Calculated properties

compound	space group	case	functional	relaxation volume difference ΔΩ_rel (pair minus sum of isolated defects) [Å3]	largest shift in position of any host atom [Å]	net Bader charge of hydrogen [e]	minimum H-Ru distance [Å]	net Bader charge of oxygen [e]	minimum O-Ru distance [Å]
Ru	P6₃/mmc	H-O interstitial pair, 96-site supercell, 4.14 Å apart, sharing no host neighbours, H beside 6 Ru, O beside 4 Ru	DFT (r2SCAN)	-0.1	0.38	-0.20	1.92	-0.96	1.88